DFT results

formula & symmetry & theory & remark & CBM effective mass [m_0] \\
\hline
BaInSiH & P3m1 & r2SCAN & - & 0.31 \\
Cs$_2$PtH$_4$ & I4/mmm & PBEsol & - & 0.55 \\
InBPSb & R3m & LDA & - & 0.30 \\
ScZn2SbO6 & R3 & r2SCAN & - & 0.34 \\
Pb3GeO6 & R-3 & PBEsol & - & 1.54 \\
Li$_2$In$_2$TeSe$_3$ & C2 & SCAN+rVV10 & - & 0.23 \\
SnGeSeTe & Pmn2$_1$ & optB86b-vdW & - & 0.24 \\
GaAl$_2$P$_2$Sb & I-4m2 & rSCAN & - & 0.35 \\
Mg$_2$TiGeO$_6$ & C2/m & LDA+U & doubtful & 1.22 \\
Ba$_4$O$_3$ & P-43m & r2SCAN & - & 0.30 \\
HgMg$_4$Se$_4$Te & Imm2 & PBEsol & - & 0.16 \\
Mg3HgO4 & C2/m & PBEsol & - & 0.25 \\
Cs$_2$Sn$_2$Br$_5$Cl & Pmc2$_1$ & r2SCAN & - & 0.65 \\
Na2YBiTe3Se & Pm & mTASK & doubtful & 0.31 \\
Mo$_2$SSe$_2$Te & R3m & r2SCAN+D3(BJ)-ATM & - & 0.63 \\
Mg$_2$HgZn$_5$Te$_8$ & P3m1 & PBEsol & - & 0.08 \\
CaPbCdO$_2$I$_2$ & Cm & PBEsol & - & 0.57 \\
Pb2Zn2STe2Se & Pm & HSE06 & - & 0.27 \\
BaSnN2 & I-42d & mBJ & - & 0.40 \\
SrCl$_4$ & P-1 & r2SCAN+D3(BJ)-ATM & doubtful & 1.76 \\
NaBrCl$_2$ & R-3m & LDA (VWN) & - & 0.77 \\
TiAuGa & F-43m & WC & - & 0.70 \\
Cs$_2$CoS$_2$F & P-3m1 & SOGGA11 & - & 1.24 \\
Rb$_2$HfF$_4$Cl$_2$ & C2/m & HSE06 & - & 0.56 \\
RbLiTlSb & R3m & PBEsol & - & 0.27 \\
Sr$_2$La$_2$Ag$_2$Se$_3$S$_3$ & Cm & r2SCAN & - & 0.47 \\
VZnBr$_4$ & C2/m & r2SCAN+rVV10 & not the ground state & 0.60 \\
LaCuHfS$_4$ & Imma & GAM & - & 0.36 \\
Na$_3$Ba$_3$AsSb$_2$ & P-62m & LDA & - & 0.20 \\
Sn$_2$PtS$_4$Se$_2$ & P3m1 & MVS & - & 0.52 \\
Ba$_3$SeO$_6$ & R-3 & mTASK & - & 0.59 \\
RbMgP & P4/nmm & PBEsol & - & 0.18 \\